triclinic BaMo2O7 in P-1 was studied in DFT-r2SCAN, where its formation energy equals -2.5 eV/atom. Within r2SCAN+rVV10, orthorhombic Ta3Ir3Bi2 in Amm2 is found to have a formation energy of -0.3 eV/atom. Within DFT-r2SCAN, orthorhombic Sr3NiO4 in Pmmm is found to have a formation energy of -2.5 eV/atom. tetragonal CrGe3 in P42/mnm was studied in DFT-r2SCAN, where its formation energy equals 0.2 eV/atom. tetragonal LaMg3AlN4 in I41/a (nonmagnetic calculation) was studied in DFT-r2SCAN, where its formation energy equals -1.2 eV/atom. Within DFT-r2SCAN, Hf2NbO6 in P21/c is found to have a formation energy of -3.4 eV/atom. Within DFT-r2SCAN, tetragonal LiMgNbO4 in P4122 is found to have a formation energy of -2.8 eV/atom. Within DFT-PBEsol, tetragonal LiCa2NiN2 in P42/mnm is found to have a formation energy of -0.7 eV/atom. Within r2SCAN+U, orthorhombic NiFe2SiO6 in Pnma is found to have a formation energy of -2.0 eV/atom. monoclinic Cd3Be2O5 in Pm was studied in DFT-r2SCAN, where its formation energy equals -1.9 eV/atom. Within DFT-r2SCAN, monoclinic Co2Zr2TaN5 in P21/m is found to have a formation energy of -1.1 eV/atom. Bi2ZrO5 in Fdd2 was studied in r2SCAN+rVV10, where its formation energy equals -2.2 eV/atom. triclinic CrNbRuSe6 in P-1 was studied in r2SCAN+rVV10, where its formation energy equals -0.7 eV/atom. Within r2SCAN+rVV10, Cu2Hg2SiSe5 in C2 is found to have a formation energy of -0.3 eV/atom. orthorhombic ScTiPt2 in Cmcm was studied in DFT-r2SCAN, where its formation energy equals -1.1 eV/atom. tetragonal Sc2InN2 in I4/mmm was studied in DFT-r2SCAN, where its formation energy equals -1.5 eV/atom. Within DFT-r2SCAN, hexagonal YCuZn4 in P-6m2 is found to have a formation energy of -0.3 eV/atom. tetragonal TiNb3Fe4Al16 in P4/mmm was studied in DFT-r2SCAN, where its formation energy equals -0.4 eV/atom. hexagonal Ti7B3 in P63mc was studied in DFT-r2SCAN, where its formation energy equals -0.4 eV/atom. Within DFT-r2SCAN, orthorhombic RbTiCdAs2 in Cmmm is found to have a formation energy of -0.7 eV/atom. monoclinic RhAu3Sb2 in P21/m was studied in r2SCAN+rVV10, where its formation energy equals -0.1 eV/atom. Within r2SCAN+rVV10, tetragonal ZnSi2Bi2 in I41/amd is found to have a formation energy of 0.3 eV/atom. triclinic C13H2 in P-1 was studied in r2SCAN+rVV10, where its formation energy equals 0.0 eV/atom. triclinic Si3B4 in P1 was studied in DFT-r2SCAN, where its formation energy equals 0.0 eV/atom. ZnZrTe3 in C2/m was studied in r2SCAN+rVV10, where its formation energy equals -0.7 eV/atom. Within DFT-r2SCAN, hexagonal MnPtGa is found to have a formation energy of -0.7 eV/atom. triclinic La2CuSiN4 in P-1 was studied in DFT-r2SCAN, where its formation energy equals -1.1 eV/atom. tetragonal BaYZrPdAu in I4/mmm was studied in DFT-r2SCAN, where its formation energy equals -0.7 eV/atom. Within r2SCAN+rVV10, monoclinic Au4PCl in C2/m is found to have a formation energy of -0.1 eV/atom. Within DFT-r2SCAN, tetragonal Cr2Mn3H5 in I4/mmm is found to have a formation energy of 0.0 eV/atom. Within r2SCAN+U+rVV10, Nb2VO7 in P21 is found to have a formation energy of -2.8 eV/atom. Within DFT-r2SCAN, tetragonal TaGa2Ge2 in P4mm (nonmagnetic calculation) is found to have a formation energy of 0.1 eV/atom.